{"formula": "amorphous Si12Ge9Te60Se19", "xc": "r2SCAN with HSE06's shift", "remark": "a learned potential made the glass; this method failed a lab check: Tauc gap, between like materials", "calculated Tauc gap [eV]": 0.790}
{"formula": "Si0.88Sr0.07Ge0.05O1.93 glass", "xc": "r2SCAN with HSE06's shift", "remark": "a learned potential made the glass", "calculated Tauc gap [eV]": 6.260, "refractive index at 633 nm": 1.484}
{"formula": "Sb0.48Se0.29Ge0.16S0.07 glass", "xc": "r2SCAN with HSE06's shift", "remark": "a learned potential made the glass; this method failed a lab check: Tauc gap, between like materials", "calculated Tauc gap [eV]": 0.532}
{"formula": "Si0.38Te0.37Se0.25 glass", "xc": "r2SCAN with HSE06's shift", "remark": "a learned potential made the glass; this method failed a lab check: Tauc gap, between like materials", "calculated Tauc gap [eV]": 1.620}
{"formula": "Zr0.75Al0.15Ta0.1O1.98 glass", "xc": "r2SCAN with HSE06's shift", "remark": "a learned potential made the glass", "calculated Tauc gap [eV]": 5.124, "refractive index at 633 nm": 2.107}
{"formula": "Se0.77Si0.23 glass", "xc": "r2SCAN with HSE06's shift", "remark": "a learned potential made the glass; this method failed a lab check: Tauc gap, between like materials", "calculated Tauc gap [eV]": 1.865}
{"formula": "Hf0.74Ti0.12Ta0.08Mg0.06O1.98 glass", "xc": "r2SCAN with HSE06's shift", "remark": "a learned potential made the glass", "calculated Tauc gap [eV]": 4.451, "refractive index at 633 nm": 2.126}
{"formula": "Al0.61Hf0.18Si0.14Zr0.07O1.7 glass", "xc": "r2SCAN with HSE06's shift", "remark": "a learned potential made the glass", "calculated Tauc gap [eV]": 5.779, "refractive index at 633 nm": 1.792}
{"formula": "Si0.69P0.21Sr0.1O2 glass", "xc": "r2SCAN with HSE06's shift", "remark": "a learned potential made the glass", "calculated Tauc gap [eV]": 7.168, "refractive index at 633 nm": 1.505}
{"formula": "silicon aluminum zirconium oxynitride glass (Si0.61Al0.3Zr0.09O0.722N0.752)", "xc": "r2SCAN with HSE06's shift", "remark": "a learned potential made the glass", "calculated Tauc gap [eV]": 4.042, "refractive index at 633 nm": 1.891}
{"formula": "Te0.6Si0.18Ga0.16As0.06 glass", "xc": "r2SCAN with HSE06's shift", "remark": "a learned potential made the glass; this method failed a lab check: Tauc gap, between like materials", "calculated Tauc gap [eV]": 0.957}
{"formula": "amorphous As30Se39S31", "xc": "r2SCAN with HSE06's shift", "remark": "a learned potential made the glass; this method failed a lab check: Tauc gap, between like materials", "calculated Tauc gap [eV]": 1.730}
{"formula": "Nb0.5Ti0.5O2.25 glass", "xc": "r2SCAN with HSE06's shift", "remark": "a learned potential made the glass", "calculated Tauc gap [eV]": 4.038, "refractive index at 633 nm": 2.312}
{"formula": "Si0.49Y0.3B0.21O1.75 glass", "xc": "r2SCAN with HSE06's shift", "remark": "a learned potential made the glass", "calculated Tauc gap [eV]": 6.641, "refractive index at 633 nm": 1.652}
{"formula": "Ta0.7Si0.17Hf0.13O2.35 glass", "xc": "r2SCAN with HSE06's shift", "remark": "a learned potential made the glass", "calculated Tauc gap [eV]": 4.810, "refractive index at 633 nm": 1.979}
{"formula": "Ge0.41Se0.27Te0.19Sn0.13 glass", "xc": "r2SCAN with HSE06's shift", "remark": "a learned potential made the glass; this method failed a lab check: Tauc gap, between like materials", "calculated Tauc gap [eV]": 0.523}
{"formula": "Al0.55Si0.45O1.72 glass", "xc": "r2SCAN with HSE06's shift", "remark": "a learned potential made the glass", "calculated Tauc gap [eV]": 6.197, "refractive index at 633 nm": 1.585}
{"formula": "Ge0.4Sb0.26Se0.2Te0.14 glass", "xc": "r2SCAN with HSE06's shift", "remark": "a learned potential made the glass; this method failed a lab check: Tauc gap, between like materials", "calculated Tauc gap [eV]": 0.440}
{"formula": "aluminum silicon oxynitride glass (Al0.73Si0.27O0.702N0.622)", "xc": "r2SCAN with HSE06's shift", "remark": "a learned potential made the glass", "calculated Tauc gap [eV]": 4.662, "refractive index at 633 nm": 1.866}
{"formula": "amorphous Si52B48 oxynitride with 37% N", "xc": "r2SCAN with HSE06's shift", "remark": "a learned potential made the glass", "calculated Tauc gap [eV]": 5.496, "refractive index at 633 nm": 1.616}
{"formula": "Ge-Se-Sb glass (40 at.% Se and 20 at.% Sb, balance Ge)", "xc": "r2SCAN with HSE06's shift", "remark": "a learned potential made the glass; this method failed a lab check: Tauc gap, between like materials", "calculated Tauc gap [eV]": 0.579}
{"formula": "Ta0.59Mg0.3Hf0.11O2 glass", "xc": "r2SCAN with HSE06's shift", "remark": "a learned potential made the glass", "calculated Tauc gap [eV]": 4.767, "refractive index at 633 nm": 2.025}
{"formula": "Nb0.55Si0.38Bi0.07O2.24 glass", "xc": "r2SCAN with HSE06's shift", "remark": "a learned potential made the glass", "calculated Tauc gap [eV]": 4.425, "refractive index at 633 nm": 1.912}
{"formula": "Te0.7Ge0.23Ag0.07 glass", "xc": "r2SCAN with HSE06's shift", "remark": "a learned potential made the glass; this method failed a lab check: Tauc gap, between like materials", "calculated Tauc gap [eV]": 0.437}